Crystal  Symmetry  Method  Auxiliary-field QMC cohesive energy E<sub>coh</sub> [eV/atom]  Proportion of the cohesion energy arising from correlation effects [%]
MgZn3O4  I-42m  AFQMC on cohesion (with the RPA's size correction)  4.09  37